We ran r2SCAN+rVV10 on MgHg2Te3 (space group Cmc21) and found that its gap slope with pressure is 78.1 meV/GPa, its calculated gap slope with log volume is -3.21 eV, its calculated least direct gap slope with log volume is -3.21 eV and its hydrostatic bulk modulus is 41.0 GPa.